PET-OMAD, Reuss's bound at 300 K (on a structure that the potential relaxed and DFT didn't) predicts that hexagonal TcSb (space group P63/mmc) has a Reuss-averaged bulk modulus B_R at 300 K (ML potential) of 151 GPa.
PET-OMAD, Reuss's bound at 300 K (on a structure that the potential relaxed and DFT didn't) gives RbCuO (space group Cmcm) a Reuss-averaged bulk modulus B_R at 300 K (ML potential) of 21 GPa.
a learned potential, Reuss's bound at 300 K, on a structure that the potential relaxed and DFT didn't predicts that orthorhombic LuNiCd2 (space group Cmcm) has a Reuss-averaged bulk modulus B_R at 300 K (ML potential) of 80.6 GPa.
PET-OMat, Reuss's bound at 300 K (on a structure that the potential relaxed and DFT didn't) predicts that shandite-type Ni3Tl2S2 has a Reuss-averaged bulk modulus B_R at 300 K (ML potential) of 37 GPa.
a learned potential, Reuss's bound at 300 K, on a structure that the potential relaxed and DFT didn't gives tetragonal TbPd2P2 (space group I4/mmm) a Reuss-averaged bulk modulus B_R at 300 K (ML potential) of 141.2 GPa.
PET-OMat, Reuss's bound at 300 K, on a structure that the potential relaxed and DFT didn't gives TmTl7 (space group Fm-3m) a Reuss-averaged bulk modulus B_R at 300 K (ML potential) of 28 GPa.
a learned potential, Reuss's bound at 300 K, on a structure that the potential relaxed and DFT didn't gives NaBaLaCl6 (space group P3) a Reuss-averaged bulk modulus B_R at 300 K (ML potential) of 35.3 GPa.
a learned potential, Reuss's bound at 300 K, on a structure that the potential relaxed and DFT didn't gives orthorhombic Au2Al (space group Pnma) a Reuss-averaged bulk modulus B_R at 300 K (ML potential) of 136.4 GPa.
a learned potential, Reuss's bound at 300 K, on a structure that the potential relaxed and DFT didn't gives MgNi3B2 (space group P6222) a Reuss-averaged bulk modulus B_R at 300 K (ML potential) of 188.3 GPa.
a learned potential, Reuss's bound at 300 K, on a structure that the potential relaxed and DFT didn't gives triclinic Na2Sr2PbO5 (space group P-1) a Reuss-averaged bulk modulus B_R at 300 K (ML potential) of 69.8 GPa.
PET-OMAD, Reuss's bound at 300 K (on a structure that the potential relaxed and DFT didn't) predicts that rhombohedral CaNbN2 (space group R-3m) has a Reuss-averaged bulk modulus B_R at 300 K (ML potential) of 185 GPa.
a learned potential, Reuss's bound at 300 K, on a structure that the potential relaxed and DFT didn't gives LiDy2Rh2Bi2 (space group P-4m2) a Reuss-averaged bulk modulus B_R at 300 K (ML potential) of 91.8 GPa.